compound, symmetry, system, method, remark, result, lab value
strontium iridium zinc carbide Sr2IrZnC, #123, in the unit cell of Sr2IrAuC, MS0, -, density of states within about 0.2 eV of the Fermi level 0.466 states/eV per atom, -
tetragonal manganese mononitride, -, -, rev-vdW-DF2+SOC, -, "density of states within about 0.4 eV of the Fermi level 0.491 states/eV per atom; largest spin moment on one atom 3.109 μB; largest orbital moment on one atom, in size 0.003 μB", "MnN (θ, tetragonally distorted rocksalt, I4/mmm): ordered moment = 3.3 μB (for Mn, 298 K, neutron powder diffraction)"
strontium palladium arsenide Sr3PdAs4, #71, "(001) biaxial strain, ε = +2.4%", r2SCAN, -, "density of states within about 0.2 eV of the Fermi level 0.219 states/eV per atom; energy relative to the unstrained cell 8.990 meV/atom; mean in-plane stress, positive in tension 2.152 GPa", -
lanthanum rhodium copper carbide La2RhCuC, #123, -, PBEsol, -, volume 21.0 Å³ per atom, -
BaPdAlGa intermetallic, #160, in the unit cell of BaPdZnGa, r2SCAN, -, "density of states within about 0.2 eV of the Fermi level 0.687 states/eV per atom; mean Fermi velocity 3.836 10⁵ m/s; Drude plasma energy (mean over directions) 4.128 eV; Drude plasma energy (in the basal plane) 4.586 eV; resistivity times mean free path, ρλ (mean over directions) 16.32 10⁻¹⁶ Ω m²; resistivity times mean free path, ρλ (in the basal plane) 15.85 10⁻¹⁶ Ω m²", -
cobalt molybdenum nitride Co3MoN4, #31, -, PET-OMat-S (machine-learned potential), -, volume 10.2 Å³ per atom, -
calcium tin arsenide CaSnAs2, #122, -, r2SCAN, -, volume 29.8 Å³ per atom, -
MgYSn2, P4/mmm, -, HSE06, without LO-TO splitting, top optical phonon 208 cm⁻¹, -
Pt5Ag4, I4/mmm, -, SG4, -, energy of formation 0.04 eV per atom, -
Cd5MgS4Se2, Pmm2, -, PBEsol, doubtful, static permittivity 9.6, -
NaLiBaSnO4, I-4, -, LDA, doubtful: it includes the strain energy of another functional's geometry, energy of formation -2.28 eV per atom, -
NiAs-type MgTe, P63/mmc, +3% shear strain between [1-100] and [11-20], r2SCAN, -, energy relative to the unstrained cell 1.771 meV/atom; shear stress 0.719 GPa, -
MgAgZn4Al6 intermetallic, #12, -, PBEsol, -, energy of formation 0.02 eV per atom, -
barium lead fluoride BaPb2F6, #71, -, optB88-vdW, -, computed band gap 4.56 eV, -
In3GaAs4, P-4m2, +0.75% biaxial strain in the (110) plane, r2SCAN, -, "energy relative to the unstrained cell 0.826 meV/atom; mean in-plane stress, positive in tension 0.647 GPa", -
PtPdIn intermetallic, #12, -, r2SCAN, -, electron-phonon coupling constant λ 0.192; electrons' mean free path at 300 K 18.12 nm, -
ZrAgSn, I4mm, -, r2SCAN, -, "resistivity times mean free path, ρλ (in the basal plane) 10.73 10⁻¹⁶ Ω m²; resistivity times mean free path, ρλ (along c) 21.04 10⁻¹⁶ Ω m²", -
chalcostibite-type copper antimony diselenide, -, -, r2SCAN, -, density 5.926 g/cm³; mean distance to the nearest neighbour 2.448 Å; lattice constant a 6.394 Å; lattice constant b 3.993 Å; lattice constant c 15.07 Å; mean distance from the Se site to its first shell of neighbours 2.446 Å, -
barium strontium copper oxide BaSr2Cu3O6, #12, -, HSE06, -, density of states within about 0.4 eV of the Fermi level 0.148 states/eV per atom; energy of mixing from SrCuO2 and BaCuO2 in the P4/mmm structure 13.06 meV/atom, -
indium bismuth oxide InBiO4, #65, "+1.5% (001) biaxial strain, out-of-plane dimension fixed", HISS, -, "computed smallest direct gap 1.924 eV; energy relative to the unstrained cell 6.702 meV/atom; mean in-plane stress, positive in tension 5.511 GPa", -
ZrGe2O6, #162, -, r2SCAN+D3(BJ)-ATM, without LO-TO splitting, top optical phonon 774 cm⁻¹, -
Ca3AsBrCl2, #123, -, vdW-DF2, -, elastic constant C13 14.58 GPa; elastic constant C33 88.86 GPa; elastic constant C44 19.63 GPa; Poisson's ratio (Hill average) 0.232; longitudinal speed of sound in a polycrystal 5.026 km/s; transverse speed of sound in a polycrystal 2.969 km/s, -
zircon-type scandium vanadate, -, -, r2SCAN, -, energy of formation -3.15 eV per atom, -
AgIn3As2Te2, P-4m2, -, optB86b-vdW, doubtful: it includes the strain energy of another functional's geometry, energy of formation -0.18 eV per atom, -
silver zinc indium sulfide AgZn2InS4, #121, -, PBEsol, -, hole mass (harmonic mean over directions) 0.308 m_e; shear modulus (Hill average) 23.97 GPa; Young's modulus (Hill average) 64.64 GPa; elastic constant C11 88.73 GPa; elastic constant C12 60.41 GPa, -
β-krypton difluoride, #136, -, rVV10, -, lowest optical phonon at the zone centre (negative if imaginary) 39.54 cm⁻¹, -
HfZrTi2Ta4Ge4, Amm2, at 16 GPa, optB86b-vdW, -, density of states within about 0.4 eV of the Fermi level 0.525 states/eV per atom, -
ordered MnIn0.5Al0.5, #123, in the unit cell of Mn2InGa, AM05, -, net moment 1.22 μB per atom, -
V2MoCr intermetallic, #216, "(001) biaxial strain, ε = +3%", HSE06, -, lowest optical phonon at the zone centre (negative if imaginary) 225.1 cm⁻¹, -
LaCu2GeSi, #107, -, vdW-DF3-opt2, -, volume 17.3 Å³ per atom, -
Al5N2PSbAs, Cm, -, PBEsol, -, energy of formation -0.53 eV per atom, -
NiPtAl2 intermetallic, #225, -, r2SCAN, -, electron-phonon coupling constant λ 0.553; electrons' mean free path at 300 K 13.55 nm, -